Simulation summary

compound, space group, system, theory, remark, result
protonolysis reaction Rh(CH2CHCH2)(CO)2(g) + CH3SH(g) → Rh(CH3S)(CO)2(g) + CH3CHCH2(g), -, -, PBE0-D3(BJ)//ωB97X-D3(BJ), the same calculation in ωB97M-V missed its lab check on transition metals' reaction enthalpies, reaction enthalpy at 298 K 31.9 kJ/mol
monoclinic ZrO2, P2_1/c, "N–Sc complex (NO–ScZr), charge +4, at a 3-fold site of O, C1 symmetry, local vibrational mode: the highest of 2", RPBE at r²SCAN's lattice, "its lab check passed, but had no case like this; the structure may be metastable in r2SCAN", "harmonic wavenumber (72-site cell, one k-point) 963 cm-1"
reaction AlH3(N(CH3)3)* → AlH3* + N(CH3)3* on Al-terminated γ-TiAl(110) precovered with 3.7 N(CH3)2 per nm², -, cell cross-section 1.37 nm^2, RPBE//rev-vdW-DF2, "the layer rearranges into a higher form than its reference, and a lower one may exist; an adsorbed state may be short-lived; the barrier may be far too high, as the path may not begin at the reactant's lowest pose; the barrier may be far too high, as the top wasn't joined to the reactant; no saddle, as the path falls straight to the products; the reactant is unbound in this method, so this means little", energy of the proposed path's top above the adsorbed reactant 0.24 eV
clean (001) face of TiSi2 in the C54 structure, -, "F atom (bonded to Si, and to Ti of the surface) of intact adsorbed SiF2, adsorption density 0.64 nm⁻²", r²SCAN+rVV10, "the thin slab distorts; the surface is metastable, as it has a lower form; a bond of the surface opens", bond length F-Si 1.73 Å; bond length F-Ti (to the surface) 2.14 Å; height above the adsorbate-free surface's top heavy atom 2.1 Å